Computed values

HfMoS3Te (P3m1), +1.6% biaxial strain in the (0001) plane
functional: rVV10
wavenumber of the lowest-lying optical phonon at the Brillouin zone centre (negative if imaginary): 22.23 cm⁻¹

MgAl4As4Se (R3m)
functional: HSE06
average volume per atom: 23.6 Å³/atom

Sc₂ZrGa (P4/mmm, tetragonal)
functional: HSE06
remark: without LO-TO splitting
highest optical phonon frequency at Γ: 205 cm⁻¹

Y₂Mn₃FeAl₄C₂ (Fmmm, orthorhombic)
functional: AM05
remark: doubtful: it includes the strain energy of another functional's geometry
YMn₂Al₂C–YFe₂Al₂C mixing energy (P4/mmm endmembers as reference): 2.506 meV/atom

GeSSe (I212121)
functional: PBEsol
remark: doubtful
hole effective mass mh* harmonically averaged over directions: 0.481 m₀

TlCdInI₂Br₄ (C2, monoclinic)
functional: rev-vdW-DF2
enthalpy of formation: -1.01 eV per atom

Si2C3 (I-4m2)
functional: DD-r²SCANH
calculated minimum direct energy gap: 2.821 eV

TaRu₅Si₄ (P4/mmm, tetragonal), at a pressure of 2 GPa
functional: r2SCAN
relative volume change: -0.698 %

NaLa₂AgTe₄ (P2/m, monoclinic)
functional: PBEsol
average volume per atom: 31.4 Å³/atom

CrIr₂Zn (Cmmm, orthorhombic)
functional: HSE06
average volume per atom: 13.2 Å³/atom

γ-GeSi₂N₄, at a pressure of 7.5 GPa
functional: HSE06
calculated E_gap: 4.93 eV

TeSe₂ (R-3m, rhombohedral), (0001) plane strained biaxially by +3%, remaining dimensions unchanged
functional: rev-vdW-DF2
calculated E_gap: 0.00 eV

MgZn₅Se₄Te₂ (P3m1, trigonal)
functional: PBEsol
remark: doubtful
average electronic part of the relative permittivity: 7.422
polarization-averaged long-wavelength refractive index: 2.724

BaRhSiO₆ (P312, trigonal)
functional: LDA
magnetization M: 0.00 μ_B/atom

VRh (P2/m, monoclinic)
functional: r²SCAN+rVV10
enthalpy of formation: -0.43 eV per atom

TiIr₂In (I4/mmm, tetragonal), constrained to the HfIr₂In lattice
functional: PBEsol+DMFT
largest persistent d-electron local moment in the paramagnet: 0.000 μ_B
largest instantaneous d-shell magnetic moment: 1.511 μ_B
quasiparticle mass enhancement 1/Z: 1.058